{"compound": "wurtzite-stannite Cu2MnGeSe4", "system": "neutral point defect V_Ge, cell size N_atoms = 32", "method": "vdW-DF-C09", "net spin moment of the cell [μB]": 16, "largest spin moment on one atom [μB]": 4.305}